First-principles data

Q: What does DFT-r2SCAN give for YMn2C2 (Fddd)?
A: The density is 6.21 g/cm³, the energy above competing phases is 73 meV/atom, the cohesive energy is 5.39 eV/atom and the states at Fermi level is 0.40 per eV per atom.

Q: What does DFT-r2SCAN give for Ti6InBi (Amm2)?
A: The density is 6.85 g/cm³, the energy above competing phases is 9 meV/atom, the cohesive energy is 4.28 eV/atom and the states at Fermi level is 0.75 per eV per atom.

Q: What does DFT-r2SCAN give for C3As4 (P-43m) (NM calculation)?
A: The density is 5.85 g/cm³, the cohesive energy is 4.02 eV/atom and the states at Fermi level is 0.057 per eV per atom.

Q: What does DFT-r2SCAN give for Mn2GeO4 (Imma)?
A: The density is 5.16 g/cm³, the energy above competing phases is 8 meV/atom and the cohesive energy is 5.01 eV/atom.
Experiment gives it a density of 5.13 g/cm³ (β, modified spinel, single crystal, X-ray density).

Q: What does DFT-r2SCAN give for Sc17SnB36 (R-3m)?
A: The density is 3.88 g/cm³, the energy above competing phases is 37 meV/atom, the cohesive energy is 6.27 eV/atom and the states at Fermi level is 0.26 per eV per atom.

Task: estimate the revTPSS result for TiHg (P4/mmm).
Answer: density 11.35 g/cm³ and states at Fermi level 0.78 per eV per atom

Task: estimate the r2SCAN+rVV10 result for Sc2TeSe2 (Immm).
Answer: density 4.68 g/cm³, energy above competing phases 33 meV/atom and cohesive energy 5.02 eV/atom

Q: What does DFT-r2SCAN give for LaMg2ZnP3 (P63/mmc)?
A: The density is 3.61 g/cm³, the energy above competing phases is -4 meV/atom and the cohesive energy is 3.71 eV/atom.

Q: What does r2SCAN+rVV10 give for CuInTeS (Cc)?
A: The density is 5.61 g/cm³, the energy above competing phases is 23 meV/atom and the cohesive energy is 3.55 eV/atom.

Task: estimate the r2SCAN+rVV10 result for Y4CuTe3 (R-3m).
Answer: density 6.04 g/cm³, energy above competing phases 78 meV/atom, cohesive energy 4.82 eV/atom and states at Fermi level 0.51 per eV per atom

Task: estimate the DFT-r2SCAN result for NaCu4Sb2 (R-3m).
Answer: density 6.57 g/cm³, energy above competing phases 10 meV/atom, cohesive energy 3.23 eV/atom and states at Fermi level 0.24 per eV per atom

Q: What does DFT-r2SCAN give for Hf3FeSi3 (C2/m)?
A: The density is 10.01 g/cm³, the energy above competing phases is 8 meV/atom, the cohesive energy is 6.17 eV/atom and the states at Fermi level is 0.41 per eV per atom.

Task: estimate the r2SCAN+U+rVV10 result for CaMnCl4 (P2/c).
Answer: density 2.68 g/cm³ and energy above competing phases 15 meV/atom

Task: estimate the DFT-r2SCAN result for Ta2CBi (P63/mmc).
Answer: density 14.48 g/cm³, cohesive energy 6.59 eV/atom and states at Fermi level 0.559 per eV per atom

Q: What does DFT-r2SCAN give for CaCu6O6F2 (R-3m)?
A: The density is 4.59 g/cm³, the cohesive energy is 4.15 eV/atom and the states at Fermi level is 0.187 per eV per atom.

Q: What does r2SCAN+rVV10 give for ReB26N27 (Cm)?
A: The density is 2.93 g/cm³, the energy above competing phases is 96 meV/atom and the cohesive energy is 6.85 eV/atom.

Task: estimate the DFT-r2SCAN result for TiW23Rh48 (Pm).
Answer: density 14.89 g/cm³, energy above competing phases 3 meV/atom, cohesive energy 6.52 eV/atom and states at Fermi level 0.39 per eV per atom

Q: What does DFT-r2SCAN give for MgCu3Au4 (I4/mmm)?
A: The density is 13.73 g/cm³, the energy above competing phases is 30 meV/atom, the cohesive energy is 3.58 eV/atom and the states at Fermi level is 0.28 per eV per atom.

Q: What does DFT-r2SCAN give for rocksalt BaO (Fm-3m)?
A: The density is 5.97 g/cm³ and the cohesive energy is 5.19 eV/atom.
As measured, it has a density of 5.992 g/cm³ and a cohesive energy of 984 kJ/mol, or 5.1 eV per atom (heats of formation).

Task: estimate the r2SCAN+rVV10 result for KGeP (P63mc).
Answer: density 3.20 g/cm³, energy above competing phases 21 meV/atom and cohesive energy 3.24 eV/atom

Task: estimate the DFT-r2SCAN result for Mg2ZrO4 (Imma).
Answer: density 4.09 g/cm³, energy above competing phases 84 meV/atom and cohesive energy 6.14 eV/atom

Task: estimate the r2SCAN+rVV10 result for Cu2Sn (P4/nmm).
Answer: density 8.80 g/cm³, energy above competing phases 28 meV/atom, cohesive energy 3.89 eV/atom and states at Fermi level 0.31 per eV per atom

Q: What does DFT-r2SCAN give for GaAl2N3 (Cm)?
A: The density is 4.27 g/cm³, the energy above competing phases is 6 meV/atom and the cohesive energy is 5.36 eV/atom.

Q: What does DFT-r2SCAN give for Cu5Sc5O13 (P1)?
A: The density is 4.69 g/cm³, the energy above competing phases is 60 meV/atom and the cohesive energy is 5.69 eV/atom.

Q: What does r2SCAN+U give for Zn2CoTeO6 (C2/c)?
A: The density is 5.97 g/cm³ and the energy above competing phases is -17 meV/atom.

Q: What does DFT-r2SCAN give for Hf36Ni (P-3m1) (NM calculation)?
A: The density is 13.11 g/cm³, the cohesive energy is 6.28 eV/atom and the states at Fermi level is 0.87 per eV per atom.

Task: estimate the DFT-r2SCAN result for Au2GaTe3 (Cc).
Answer: density 7.81 g/cm³, energy above competing phases 54 meV/atom, cohesive energy 2.93 eV/atom and states at Fermi level 0.39 per eV per atom

Q: What does r2SCAN+D4 give for ordered SiTe0.875S0.125 (P-1)?
A: The density is 4.57 g/cm³ and the energy above competing phases is 374 meV/atom.

Task: estimate the DFT-PBEsol result for Nb4AlC2 (P63/mmc).
Answer: density 7.11 g/cm³, energy above competing phases -16 meV/atom and states at Fermi level 0.30 per eV per atom

Q: What does DFT-r2SCAN give for Ca3Pd4As4 (Pmmm)?
A: The density is 6.37 g/cm³, the energy above competing phases is -6 meV/atom, the cohesive energy is 4.07 eV/atom and the states at Fermi level is 0.34 per eV per atom.

Task: estimate the DFT-r2SCAN result for Fe3Ni2 (I4/mmm).
Answer: density 8.35 g/cm³, energy above competing phases 16 meV/atom, cohesive energy 4.73 eV/atom and states at Fermi level 0.68 per eV per atom

Task: estimate the r2SCAN+rVV10 result for MgSc2Te4 (C2/m).
Answer: density 5.14 g/cm³ and cohesive energy 4.20 eV/atom